crystal  symmetry  method  result
In$_{2}$CuAu$_{2}$Co  #156  OFR2  near-Fermi-level density of states (DOS, window half-width ≈ 0.2 eV) 0.641 states/eV per atom; spin polarisation in the vicinity of the Fermi level -45.01 %; largest on-site spin moment 0.795 μB
rock-salt HfC  -  SCAN  near-Fermi-level density of states (DOS, window half-width ≈ 0.2 eV) 0.123 states/eV per atom